Simulation summary

ωB97X-D3(BJ) run on first-order saddle point along the gas-phase abstraction path from SiCl4 + SiH3 to SiCl3 + SiH3Cl, doublet path finished: unsigned imaginary frequency νi = 443 cm⁻¹, d(Si–Si) of the additional bond between the reactants = 4.68 Å, silicon–silicon Mayer bond order for the additional bond joining the two reactants = 0.15, net charge of the first reactant fragment from Hirshfeld population analysis = -0.09 e, fragment spin population of reactant 1 = 0.56
ωB97X-D3(BJ) run on WCl5 + Zn(C2H5)2 → W(C2H5)Cl4 + Zn(C2H5)Cl ligand-exchange transition state in the gas phase, doublet path finished: unsigned imaginary frequency νi = 29 cm⁻¹, net charge of the first reactant fragment from Hirshfeld population analysis = 0.15 e, fragment spin population of reactant 1 = 0.99
ωB97X-D3(BJ) run on gas-phase protonolysis TS for MoCl5 + HN(CH3)2 → Mo(N(CH3)2)Cl4 + HCl, doublet path finished: unsigned imaginary frequency νi = 881 cm⁻¹, net charge of the first reactant fragment from Hirshfeld population analysis = -0.13 e, fragment spin population of reactant 1 = 1.02
ωB97X-D3(BJ) run on first-order saddle point on the gas-phase addition pathway from WOCl4 + BH3 to WH(BH2O)Cl4, singlet path, step 1 of 2 finished: unsigned imaginary frequency νi = 145 cm⁻¹, net charge of the first reactant fragment from Hirshfeld population analysis = 0.21 e
ωB97X-D3(BJ) run on transition state of the gas-phase reaction Hf(CH3O)(MeCp)2(CH3) + SiH3NHSiH3 → Hf(N(SiH3)2)(CH3O)(MeCp)(CH3) + MeCpH, singlet path; second reactant: a molecular model of an imide bridge; surface modeled: silicon nitride; MeCpH: 1-methylcyclopentadiene finished: unsigned imaginary frequency νi = 1233 cm⁻¹, net charge of the first reactant fragment from Hirshfeld population analysis = 0.14 e
ωB97X-D3(BJ) run on gas-phase protonolysis TS for SiBr4 + CH3OH → SiBr3OCH3 + HBr, singlet path finished: unsigned imaginary frequency νi = 165 cm⁻¹, net charge of the first reactant fragment from Hirshfeld population analysis = -0.24 e
ωB97X-D3(BJ) run on gas-phase abstraction TS for WO2Cl2 + H → WO2Cl + HCl, doublet path finished: unsigned imaginary frequency νi = 552 cm⁻¹, length of the additional W-H bond between the two reactants = 2.09 Å, W-H Mayer bond order (extra bond between the reactants) = 0.28, net charge of the first reactant fragment from Hirshfeld population analysis = -0.11 e, fragment spin population of reactant 1 = 0.92
ωB97X-D3(BJ) run on the transition state of the gas-phase reaction HfI4 + SiCl(OSiH3)3 → HfClI3 + SiI(OSiH3)3, singlet path; second reactant: a molecular model of a chloride; surface modeled: silica (remark: another of the model's groups binds in the highest saddle, which may lie too low) finished: unsigned imaginary frequency νi = 73 cm⁻¹, length of the additional Hf-O bond between the two reactants = 2.28 Å, Hf-O Mayer bond order (extra bond between the reactants) = 0.33, net charge of the first reactant fragment from Hirshfeld population analysis = -0.04 e
ωB97X-D3(BJ) run on Rh(CH2CHCH2)(CO)2 + Si2H6 → RhH(CO)2 + CH2CHCH2SiH2SiH3 ligand-exchange transition state in the gas phase, singlet path, step 2 of 2 finished: unsigned imaginary frequency νi = 157 cm⁻¹, length of the additional Rh-Si bond between the two reactants = 2.55 Å, Rh-Si Mayer bond order (extra bond between the reactants) = 0.42, net charge of the first reactant fragment from Hirshfeld population analysis = 0.17 e
ωB97X-D3(BJ) run on the transition state of the gas-phase protolysis SiF4 + N2H4 → SiF3NHNH2 + HF, singlet path finished: unsigned imaginary frequency νi = 702 cm⁻¹, net charge of the first reactant fragment from Hirshfeld population analysis = -0.24 e
ωB97X-D3(BJ) run on gas-phase protonolysis TS for IrF6 + N2H4 → Ir(NH2NH)F5 + HF, quartet path finished: unsigned imaginary frequency νi = 232 cm⁻¹, net charge of the first reactant fragment from Hirshfeld population analysis = -0.43 e, fragment spin population of reactant 1 = 2.06
ωB97X-D3(BJ) run on the transition state of the gas-phase reaction Si(OCH3)3(CH2CH2CH3) + SiH(OSiH3)3 → SiH(OCH3)2(CH2CH2CH3) + Si(OCH3)(OSiH3)3, singlet path; second reactant: a molecular model of a hydride; surface modeled: silica finished: unsigned imaginary frequency νi = 106 cm⁻¹, net charge of the first reactant fragment from Hirshfeld population analysis = 0.08 e
ωB97X-D3(BJ) run on transition state of the gas-phase oxidative addition Rh(MeCp) + SiH2Cl2 → Rh(SiH2Cl)(MeCp)Cl, singlet path, step 2 of 2 finished: unsigned imaginary frequency νi = 103 cm⁻¹, length of the additional Rh-Cl bond between the two reactants = 2.47 Å, Rh-Cl Mayer bond order (extra bond between the reactants) = 0.42, net charge of the first reactant fragment from Hirshfeld population analysis = 0.19 e
ωB97X-D3(BJ) run on transition state of the gas-phase reaction Si(CH3)3(NHSi(CH3)3) + cyclo[NHSiH2NHSiH2] → Si(CH3)3(cyclo[NSiH2NHSiH2]) + Si(CH3)3(NH2), singlet path; second reactant: a molecular model of a silazane ring of two Si; surface modeled: silicon nitride finished: unsigned imaginary frequency νi = 233 cm⁻¹, net charge of the first reactant fragment from Hirshfeld population analysis = 0.33 e
ωB97X-D3(BJ) run on gas-phase protonolysis TS for SiBr4 + N2H4 → SiBr3NHNH2 + HBr, singlet path finished: unsigned imaginary frequency νi = 114 cm⁻¹, net charge of the first reactant fragment from Hirshfeld population analysis = -0.30 e
ωB97X-V run on TS for the gas-phase reaction of WCl5 with cyclo[CH2SiH2CH2SiH2] to give W(CH2SiH2CH2SiH2Cl)Cl4, doublet path; second reactant: a molecular model of a carbosilane ring of two Si; surface modeled: a low-k organosilicate finished: unsigned imaginary frequency νi = 253 cm⁻¹, length of the additional Cl-Si bond between the two reactants = 2.55 Å, Cl-Si Mayer bond order (extra bond between the reactants) = 0.42, net charge of the first reactant fragment from Hirshfeld population analysis = -0.10 e, fragment spin population of reactant 1 = 0.99
ωB97X-D3(BJ) run on first-order saddle point on the gas-phase addition pathway from CrO2Cl2 + H2 to Cr(OH)2Cl2, singlet path finished: unsigned imaginary frequency νi = 1662 cm⁻¹, length of the additional Cr-H bond between the two reactants = 2.33 Å, Cr-H Mayer bond order (extra bond between the reactants) = 0.18, net charge of the first reactant fragment from Hirshfeld population analysis = -0.10 e
ωB97X-D3(BJ) run on transition state of the gas-phase reaction HfCpCl3 + Si(OH)(NH2)3 → Hf(OSi(NH2)3)Cl3 + CpH, singlet path; second reactant: a molecular model of a silanol on nitride; surface modeled: silicon nitride (remark: another of the model's groups binds in the highest saddle, which may lie too low) finished: unsigned imaginary frequency νi = 1326 cm⁻¹, length of the additional Hf-N bond between the two reactants = 2.40 Å, Hf-N Mayer bond order (extra bond between the reactants) = 0.44, net charge of the first reactant fragment from Hirshfeld population analysis = -0.17 e
ωB97X-D3(BJ) run on ZrCl4 + SiH2I2 → ZrCl3I + SiH2ClI ligand-exchange transition state in the gas phase, singlet path finished: unsigned imaginary frequency νi = 116 cm⁻¹, net charge of the first reactant fragment from Hirshfeld population analysis = -0.06 e
ωB97X-D3(BJ) run on MoOCl4 + AlH(CH3)2 → MoH(O)Cl3 + Al(CH3)2Cl ligand-exchange transition state in the gas phase, singlet path, step 2 of 2 finished: unsigned imaginary frequency νi = 85 cm⁻¹, length of the additional Mo-Al bond between the two reactants = 3.26 Å, Mo-Al Mayer bond order (extra bond between the reactants) = 0.15, net charge of the first reactant fragment from Hirshfeld population analysis = 0.05 e
ωB97X-D3(BJ) run on the transition state of the gas-phase ligand exchange Si(CH3)4 + SiH2Cl2 → SiCl(CH3)3 + SiH2ClCH3, singlet path finished: unsigned imaginary frequency νi = 180 cm⁻¹, d(Si–Si) of the additional bond between the reactants = 2.96 Å, silicon–silicon Mayer bond order for the additional bond joining the two reactants = 0.13, net charge of the first reactant fragment from Hirshfeld population analysis = 0.33 e
ωB97X-D3(BJ) run on Co(CH2CHCH2)(CO)3 + Si2H6 → CoH(CO)3 + CH2CHCH2SiH2SiH3 ligand-exchange transition state in the gas phase, singlet path (remark: a structure keeps a stray imaginary mode) finished: unsigned imaginary frequency νi = 726 cm⁻¹, length of the additional Co-Si bond between the two reactants = 2.47 Å, Co-Si Mayer bond order (extra bond between the reactants) = 0.41, net charge of the first reactant fragment from Hirshfeld population analysis = 0.07 e
ωB97X-D3(BJ) run on first-order saddle point along the gas-phase abstraction path from MoO2Cl2 + CH3 to MoO2Cl + CH3Cl, doublet path finished: unsigned imaginary frequency νi = 671 cm⁻¹, length of the additional Mo-C bond between the two reactants = 3.62 Å, Mo-C Mayer bond order (extra bond between the reactants) = 0.17, net charge of the first reactant fragment from Hirshfeld population analysis = -0.13 e, fragment spin population of reactant 1 = 0.46
ωB97X-D3(BJ) run on first-order saddle point on the gas-phase addition pathway from MoO2Cl2 + H2 to MoH(O)(OH)Cl2, singlet path finished: unsigned imaginary frequency νi = 1744 cm⁻¹, length of the additional Mo-H bond between the two reactants = 1.86 Å, Mo-H Mayer bond order (extra bond between the reactants) = 0.25, net charge of the first reactant fragment from Hirshfeld population analysis = -0.08 e
ωB97X-D3(BJ) run on the transition state of the gas-phase addition RuO4 + H2O → RuO3(OH)2, singlet path finished: unsigned imaginary frequency νi = 1093 cm⁻¹, net charge of the first reactant fragment from Hirshfeld population analysis = 0.07 e
ωB97X-D3(BJ) run on transition state (TS) for gas-phase formation of W(OB(OSiH3)2)F5 and HF from WF6 and B(OH)(OSiH3)2, singlet path; second reactant: a molecular model of boron's hydroxyl; surface modeled: silica finished: unsigned imaginary frequency νi = 367 cm⁻¹, net charge of the first reactant fragment from Hirshfeld population analysis = -0.02 e
ωB97X-D3(BJ) run on transition state of the gas-phase reaction MoH2Cp2 + Si(OH)(OSiH3)3 → MoHCp2(OH) + SiH(OSiH3)3, singlet path; second reactant: a molecular model of a lone silanol; surface modeled: silica finished: unsigned imaginary frequency νi = 364 cm⁻¹, length of the additional Mo-Si bond between the two reactants = 3.43 Å, Mo-Si Mayer bond order (extra bond between the reactants) = 0.12, net charge of the first reactant fragment from Hirshfeld population analysis = 0.48 e
ωB97X-D3(BJ) run on the transition state of the gas-phase ligand exchange MoCl5 + SiH3N(CH3)2 → Mo(N(CH3)2)Cl4 + SiH3Cl, doublet path finished: unsigned imaginary frequency νi = 125 cm⁻¹, net charge of the first reactant fragment from Hirshfeld population analysis = 0.02 e, fragment spin population of reactant 1 = 1.00
ωB97X-D3(BJ) run on gas-phase protonolysis TS for Ni(CH2CHCH2)2 + HCl → Ni(CH2CHCH2)Cl + CH3CHCH2, singlet path finished: unsigned imaginary frequency νi = 1065 cm⁻¹, length of the additional Ni-H bond between the two reactants = 1.71 Å, Ni-H Mayer bond order (extra bond between the reactants) = 0.20, net charge of the first reactant fragment from Hirshfeld population analysis = 0.17 e
ωB97X-D3(BJ) run on first-order saddle point along the gas-phase abstraction path from Ga(CH3)3 + OH to Ga(CH2)(CH3)2 + H2O, doublet path finished: unsigned imaginary frequency νi = 1442 cm⁻¹, length of the additional Ga-O bond between the two reactants = 2.01 Å, Ga-O Mayer bond order (extra bond between the reactants) = 0.57, net charge of the first reactant fragment from Hirshfeld population analysis = 0.16 e, fragment spin population of reactant 1 = 0.95
ωB97X-D3(BJ) run on gas-phase protonolysis TS for SiH2Cl2 + H2O2 → SiH2ClOOH + HCl, singlet path finished: unsigned imaginary frequency νi = 414 cm⁻¹, net charge of the first reactant fragment from Hirshfeld population analysis = -0.15 e
ωB97X-D3(BJ) run on transition state of the gas-phase ligand exchange Ir(acac)(CO)2 + Al(CH3)3 → Ir(CH3)(CO)2 + Al(acac)(CH3)2, singlet path; acac: acetylacetonate finished: unsigned imaginary frequency νi = 123 cm⁻¹, net charge of the first reactant fragment from Hirshfeld population analysis = 0.22 e